Computed values

formula  symmetry  system  theory  remark  result
orthorhombic KYTi2O6  Amm2, orthorhombic  -  SevenNet-0 (machine-learned potential)  without LO-TO splitting  highest zone-center phonon frequency 722 cm-1
Pb3Sn2ZnS6  P4mm  at 0.5 GPa  r2SCAN meta-GGA  -  lattice constant a 4.124 Å; lattice constant c 17.41 Å; density 6.265 g/cm³; mean distance to the nearest neighbour 2.637 Å; shortest distance from Sn to its first shell of neighbours 2.697 Å; longest distance from Sn to its first shell of neighbours 2.917 Å